Simulation summary

We ran HSE on Ni on Ga's site in β-Ga2O3 (C2/m) (site 4i at 0.34 0 0.19) and found that its 300 K emission peak width (FWHM) for capture of a CBM electron by the 0 charge state is 0.72 eV.
When v_Pt in Ta2FePtSn2 (I-42d) (in the growth limit that most favours this defect) is calculated with r2SCAN with HSE06 band edges (remark: further charges may be stable), the defect formation energy at mid-gap is 2.62 eV.
When Sn on In's site in Sc3In3ZrSe8 (R-3m) is calculated with HSE, the (+1/0) donor level above the valence band is 0.28 eV and the donor ionization energy (+1/0) is 0.01 eV.
We ran r2SCAN with HSE06 band edges on K_i in KNd(SO4)2·H2O (P2_1/c) (remark: further charges may be stable) and found that its no. of unpaired e⁻ (charge +1) is 0.00 and its no. of unpaired e⁻ (charge 0) is 1.
We ran r²SCAN on a (01-12)-oriented surface of La2Rh3Ir (R-3m) (outermost layer half a plane of Rh, subsurface La) and found that its specific surface energy is 1.68 J/m2.
When a (010)-oriented surface of Ga2AlAsTe3 (Cm) (outermost layer Ga2AlAsTe3, subsurface Ga2AlAsTe3, from the bulk band edges) is calculated with HSE, the EA is 4.04 eV.
We ran r²SCAN on a (210)-oriented surface of SrZn11 (I4_1/amd) (outermost layer half a plane of Zn, subsurface Zn and 3 Zn) and found that its workfunction is 3.84 eV.
We ran HSE on a (20-1)-oriented surface of Ba2RuF8 (C2/m) (outermost layer F, subsurface F and Ba, from the bulk band edges) and found that its valence band maximum below the vacuum level is 8.21 eV.
When a (101)-oriented surface of CsTa(PO4)2 (C2/m) (outermost layer O, subsurface O and 2 O, from the bulk band edges) is calculated with HSE, the valence band maximum below the vacuum level is 8.81 eV.
When Ta2PTe2 (R-3m) is calculated with r2SCAN+rVV10, the layer thickness between outermost atomic planes is 6.26 angstrom, the layer strain upon isolation from the bulk is 0.0 %, the interlayer spacing in the crystal is 9.80 angstrom and the shortest interatomic distance between layers is 4.13 angstrom.
We ran HSE on Ni hopping between interstitial positions in lanthanum(III) oxide (hexagonal, q = 0) (remark: this method missed its lab check) and found that its migration energy within the (0 0 1) plane is 0.82 eV.
We ran r2SCAN+rVV10 on a (110)-oriented surface of NaCl-type thulium antimonide (outermost layer TmSb, subsurface TmSb) and found that its change in distance of the outermost Tm atoms from the slab midplane on relaxation is -0.22 angstrom and its change in distance of the outermost Sb atoms from the slab midplane on relaxation is 0.18 angstrom.